compound & space group & functional & remark & heat of formation [eV/atom] \\
\hline
C8H6N2O2S4 & P-1, #2 & HSE06+D3(BJ) & doubtful: it includes the strain energy of another functional's geometry & -0.18 \\
Hg2SnSiAs4 & I-42m, #121 & GGA-PBEsol & - & 0.03 \\